First-principles data

amorphous InGaZnO_x (In/Ga/Zn molar ratio 3/1/2), O atom (bonded to 4 In; 3.24 Å from the defect) at an O vacancy holding two H (charge 0; as two H on metals; the missing O was bonded to 2 In, 1 Ga and 1 Zn; nearest metals In at 2.1 Å, In at 2.1 Å, Ga at 2.3 Å, Zn at 2.8 Å and Ga at 3.3 Å) by HSE06 on r2SCAN geometries (remark: such values missed their lab check; a learned potential made the glass; includes a lasting rearrangement of the glass) → ¹⁷O quadrupolar coupling constant C_Q 1.27 MHz
baddeleyite (zirconium(IV) oxide), fluorine-on-oxygen substitution next to a vacant oxygen site, charge 0, spin 1/2, on the O site with 4 Zr at a mean 2.21 Å and the O site with 3 Zr at a mean 2.09 Å, about C1 symmetry, nucleus: O with 3 Zr at 2.05 to 2.14 Å, 5.08 Å from the atom with the most spin by r2SCAN on HSE06 geometries (remark: in a test radical the isotropic part was over 25% off the all-electron value) → Fermi contact hyperfine coupling a_iso of ¹⁷O -5.36 MHz, b(¹⁷O) in A∥ = a + 2b -0.75 MHz
the reaction Al(N(CH3)2)F* → AlF* + N(CH3)2* on Al/Rh-terminated RhAl(110) by harmonic transition-state theory on RPBE//rev-vdW-DF2 → decadic logarithm of the forward rate coefficient in s⁻¹ at 200 °C 4.4, decadic logarithm of the forward rate coefficient in s⁻¹ at 300 °C 5.8, decadic logarithm of the forward rate coefficient in s⁻¹ at 400 °C 6.8, log10(k_rev/s⁻¹) at 300 °C, per site at unit coverages 10.5
bare Ru(0001), band of the skeletal bend at B bonded to two F and Ru (mixed with the skeletal bend at Ru bonded to B and 9 Ru; the lower in wavenumber of 2 such; one mode per cell) at the reacting site before the step F* + BF2* → BF3 (earlier: BF3 dissociates at its bond to F), 1.0 nm² cell by r2SCAN+rVV10 (remark: such values missed their lab check in r2SCAN+rVV10) → band position (harmonic approximation) 428 cm-1
amorphous In2O3 containing an H_i defect by HSE06 (relaxed in HSE06) (remark: a learned potential made the glass; not checked against measurements; the RPA puts such levels lower in energy; some of its traps are shallow in r2SCAN, and may ionise in a larger cell) → σ[ε(+1/-1)], site-to-site 0.28 eV, standard deviation over sites of the transition level ε(+1/-1), including any exothermic hop at each charge 0.27 eV
the gas-phase reaction SeCl2 → SeCl + Cl by a collision-limit estimate on r2SCAN-D4//PBE0-D3(BJ) (remark: not checked against measurements) → log10 of an upper bound on the high-pressure rate constant in s⁻¹ at 200 °C -11.4, log10 of an upper bound on the high-pressure rate constant in s⁻¹ at 300 °C -6.6, log10 of an upper bound on the high-pressure rate constant in s⁻¹ at 400 °C -3.3
hydroxylated (0001) surface of α-Al2O3 at OH coverages of 5.1 nm⁻² (terminal) and 5.1 nm⁻² (bridging), band of the Al-O stretch of OH bonded to Al (mixed with the motion of the slab's own bonds; 7 modes per cell), A_cell = 1.4 nm² by DFT (PBEsol) → mean length of the bonds involved in the stretch 1.711 Å
cubic diamond (carbon), carbon-vacancy-assisted migration of carbon-site germanium, path: the lowest for long-range travel, charge -2 by r2SCAN meta-GGA (remark: this method missed its lab check) → lowest principal value of the migration dipole tensor, P_saddle − ⟨P_ground⟩ with the ground state averaged over its orientations (positive when it dilates the lattice) -23.4 eV, intermediate principal value of the saddle-point elastic dipole tensor relative to the orientation-averaged ground state (positive = expansive) 23.6 eV, max. principal value of the migration dipole tensor, transition state minus orientational average of the ground state (> 0 for expansion) 45.6 eV
2H-MoS2 [P63/mmc], N on S's site next to Nb on Mo's site, 2H polytype, at the measured lattice, charge 0, Cs symmetry, local vibrational mode: the 3rd highest of 4 by DFT (PBEsol) → harmonic wavenumber ν̃ 552 cm-1
isolated neutral Cr–Ag atom pair, lowest-energy state found, classical scattering from the repulsive branch, as a function of c.m. collision energy by scalar-relativistic Hartree-Fock (remark: not checked against measurements) → momentum-transfer cross section at 100 eV 4.21 Å², momentum-transfer cross section at 300 eV 2.53 Å², momentum-transfer cross section at 1000 eV 1.39 Å², momentum-transfer cross section at 3000 eV 0.733 Å²
the reaction CH3C(CH)N* → CH3CCH* + N* on Co/Si-terminated CoSi(100) by RPBE//rev-vdW-DF2 (remark: not checked against measurements) → surface reaction energy ΔE, each adsorbate in its own cell 0.75 eV
3C-carborundum, gallium-on-carbon substitution, charge state -1, free-carrier scattering neglected, defect concentration 1 × 10²⁰ cm⁻³ by PBEsol (partly with r2SCAN force constants) + T-matrix and Boltzmann transport (remark: the same calculation in r2SCAN missed its lab check on dopants that give free carriers; the defect's scattering is probably a little low; may not be converged in the phonon mesh) → phonon thermal conductivity kph at room temperature for a Casimir length of 20 nm 27.4 W/m-K, phonon thermal conductivity kph at room temperature for a Casimir length of 100 nm 56.3 W/m-K, phonon thermal conductivity kph at room temperature for a Casimir length of 1000 nm 90.5 W/m-K
C2(ads) → 2 C(ads) on IrAl(110) (Al/Ir termination) by RPBE//rev-vdW-DF2 (remark: not checked against measurements) → surface reaction energy ΔE, each adsorbate in its own cell 1.60 eV
gas-phase dissociation HfMeF2⁻ → HfF2⁻ + CH3 by ωB97M-V//ωB97X-D3(BJ) (remark: not checked against measurements) → energy of dissociation at 0 K 3.05 eV
BH2⁺ + NCO⁻ channel in the electron-impact ion-pair dissociation of gas-phase BH2(NCO) by ωB97M-V//ωB97X-D3(BJ) (remark: not checked against measurements) → 0 K thermochemical limit for the reaction 10.62 eV
gallium zinc oxide (amorphous, 5 Ga per 1 Zn), O vacancy holding one H (charge -1; with two electrons trapped on metals) by r2SCAN meta-GGA (remark: not checked against measurements; a learned potential made the glass; without the cell's charged background, about 0.2 eV higher per unit of positive charge; with the core hole its sign may differ; most sites are probably less stable than at charge +1) → average over 6 defect sites of the mean initial-state O 1s core-level binding-energy shift of O atoms within 4 Å of the defect, relative to the same atoms without the defect -0.16 eV, initial-state ΔEB(O 1s) (mean for the defect's O neighbors within 4 Å, referenced to the same atoms in the defect-free cell, lowest of 6 sites) -0.21 eV, maximum over 6 defect sites of the mean initial-state O 1s core-level binding-energy shift of O atoms within 4 Å of the defect, relative to the same atoms without the defect -0.09 eV